First-principles data

A (100)-oriented surface of SrCuNiAs2 (I-4m2, no. 119) (6.2 Å thick film) was studied in DFT (PBEsol), where its surface energy per unit area equals 1.0 J/m^2.
A (110)-oriented surface of α-zinc dichloride (10.3 Å thick film) was studied in AM05, where its surface energy per unit area equals 0.3 J/m^2.
Within SevenNet-l3i5+D3(BJ) (machine-learned potential), a (010)-oriented surface of GeSiO4 (Pmn21, no. 31) (17.3 Å thick film) is found to have a surface energy per unit area of 1.1 J/m^2.
A (110)-oriented surface of CaB6 (calcium hexaboride) (Pm-3m, no. 221) (5.9 Å thick film) was studied in DFT-LDA (remark: doubtful: it includes the strain energy of another functional's geometry), where its surface energy per unit area equals 3.2 J/m^2.
A (001)-oriented surface of MnP-type nickel monosilicide (13.8 Å thick film) was studied in DFT (PBEsol), where its surface energy per unit area equals 2.1 J/m^2.
The (001) surface of ZnS2 (Pa-3) (12.0 Å film) was studied in DFT (PBE), where its surface energy per unit area equals 0.2 J/m^2.
A (110)-oriented surface of fluorite strontium fluoride (Fm-3m, no. 225) (12.0 Å thick film) was studied in DFT-LDA, where its surface energy per unit area equals 0.7 J/m^2. Measurements on SrF2 (fluorite, Fm-3m) find a surface energy of 0.42 J/m² (controlled cleavage).
Within vdW-DF2, the (10-11) surface of AgAl4 (R-3m) (7.5 Å film) (remark: doubtful: it includes the strain energy of another functional's geometry) is found to have a surface energy per unit area of 0.6 J/m^2.
The (11-20) surface of ZnSiCS (R3m) (6.6 Å film) was studied in PBEsol+D3(BJ) (remark: doubtful: it includes the strain energy of another functional's geometry), where its surface energy per unit area equals 1.5 J/m^2.
The (110) surface of zinc-blende HgSe (F-43m) (4.3 Å film) was studied in PBEsol+D3 (remark: doubtful: it includes the strain energy of another functional's geometry), where its surface energy per unit area equals 0.3 J/m^2.
Within bond-order (force field), a (11-20)-oriented surface of Cd4SeTe3 (R3m, no. 160) (11.5 Å thick film) is found to have a surface energy per unit area of 0.6 J/m^2.
A (10-10)-oriented surface of MgS (magnesium sulphide) (P63mc, no. 186) (3.5 Å thick film) was studied in DFT (PBEsol) (remark: doubtful: it includes the strain energy of another functional's geometry), where its surface energy per unit area equals 0.8 J/m^2.
A (110)-oriented surface of zinc-blende gallium bismuthide (6.8 Å thick film) was studied in PET-MAD-S 1.6 (machine-learned potential), where its surface energy per unit area equals 0.4 J/m^2.
Within DFT (PBE), a (111)-oriented surface of vacancy-ordered double perovskite Rb2WCl6 (Fm-3m, no. 225) (17.0 Å thick film) (remark: doubtful: it includes the strain energy of another functional's geometry) is found to have a surface energy per unit area of 0.1 J/m^2.
A (11-20)-oriented surface of RuRh (R-3m, no. 166) (4.0 Å thick film) was studied in r2SCAN meta-GGA (remark: doubtful: it includes the strain energy of another functional's geometry), where its surface energy per unit area equals 2.8 J/m^2.
A (110)-oriented surface of rock-salt lithium fluoride (4.3 Å thick film) was studied in rSCAN, where its surface energy per unit area equals 1.0 J/m^2. In experiments on LiF (Fm-3m), the surface energy is 0.34 J/m² (experimental).
A (10-10)-oriented surface of wurtzite gallium(III) arsenide (13.9 Å thick film) was studied in DFT (PBE) (remark: doubtful: it includes the strain energy of another functional's geometry), where its surface energy per unit area equals 0.5 J/m^2. In the lab, GaAs (zinc-blende, F-43m) shows a surface energy of 0.86 J/m² ((110) face).
Within PET-OMAD-S (machine-learned potential), a (110)-oriented surface of Hf3TiC2N2 (P4mm, no. 99) (6.8 Å thick film) is found to have a surface energy per unit area of 1.6 J/m^2.
A (10-10)-oriented surface of MgLiP (P-62m, no. 189) (5.7 Å thick film) was studied in PET-OMat-S+D3(BJ) (machine-learned potential), where its surface energy per unit area equals 1.4 J/m^2.
Within PET-OMAD-S (machine-learned potential), a (110)-oriented surface of AlSb (aluminum antimonide) (F-43m, no. 216) (8.8 Å thick film) is found to have a surface energy per unit area of 0.6 J/m^2.
Within r2SCAN meta-GGA, a (100)-oriented surface of Ru2GeSi (P21, no. 4) (9.5 Å thick film) (remark: doubtful: it includes the strain energy of another functional's geometry) is found to have a surface energy per unit area of 1.9 J/m^2.
A (100)-oriented surface of MnP-type chromium monophosphide (Pnma, no. 62) (10.6 Å thick film) was studied in optB88-vdW (remark: doubtful: it includes the strain energy of another functional's geometry), where its surface energy per unit area equals 2.8 J/m^2.
The (11-20) surface of InGaTe2 (R-3m) (6.4 Å film) was studied in DFT (PBEsol), where its surface energy per unit area equals 0.4 J/m^2.
Within DFT (PBE), a (110)-oriented surface of LiGe (I41/a, no. 88) (10.5 Å thick film) is found to have a surface energy per unit area of 0.5 J/m^2.
The (010) surface of HfMoP2 (Imm2) (6.8 Å film) was studied in DFT (PBEsol) (remark: doubtful: it includes the strain energy of another functional's geometry), where its surface energy per unit area equals 2.3 J/m^2.
A (11-20)-oriented surface of RuNiAl6 (P-6m2, no. 187) (4.2 Å thick film) was studied in DFT (PBE) (remark: doubtful: it includes the strain energy of another functional's geometry), where its surface energy per unit area equals 1.3 J/m^2.
Within DFT (PBEsol), the (110) surface of YScN2 (P4/mmm) (11.8 Å film) (remark: doubtful: it includes the strain energy of another functional's geometry) is found to have a surface energy per unit area of 1.1 J/m^2.
Within DFT (PBE), a (001)-oriented surface of Ni3Al4 (C2/m, no. 12) (13.7 Å thick film) is found to have a surface energy per unit area of 1.4 J/m^2.
A (001)-oriented surface of FeTaO4 (iron(III) tantalate) (P21/c, no. 14) (7.6 Å thick film) was studied in MACE-MPA-0 (machine-learned potential) (remark: not the ground state), where its surface energy per unit area equals 1.1 J/m^2.
Within DFT (PBEsol), a (100)-oriented surface of Ga2AlAsSb2 (I-4m2, no. 119) (5.3 Å thick film) is found to have a surface energy per unit area of 0.3 J/m^2.
A (0001)-oriented surface of Mg3Sn (P63/mmc, no. 194) (7.7 Å thick film) was studied in DFT-LDA (remark: doubtful: it includes the strain energy of another functional's geometry), where its surface energy per unit area equals 0.7 J/m^2.
A (11-20)-oriented surface of Ag2CuIn (P3m1, no. 156) (8.9 Å thick film) was studied in DFT (PBEsol), where its surface energy per unit area equals 0.7 J/m^2.